DFT results

With HSE06 on r2SCAN geometries, we obtain for an H atom (neighbours Ga at 1.59 Å (which has 3 O), Zn at 1.88 Å (3 O); nearest O at 2.64 and 2.76 Å) at an O vacancy with one H 3.5 Å away (charge 0; as H on metal; the missing O was bonded to 1 In, 1 Ga and 2 Zn; the metals nearest to the vacant site are Zn at 1.6 Å, Ga at 2.1 Å, Zn at 2.2 Å, Zn at 2.2 Å and Zn at 3.6 Å) in amorphous-phase InGaZnO₄ (remark: not checked against measurements; a learned potential made the glass; this form is never the stable one in HSE06) a one-third of the trace of the ¹H hyperfine tensor of 3.8 MHz, a ¹H HFCC (smallest-magnitude principal component) of 2.2 MHz, a ¹H hyperfine interaction along the principal axis of second-strongest coupling of 2.6 MHz and a ¹H hyperfine coupling tensor principal component (largest in magnitude) of 6.7 MHz.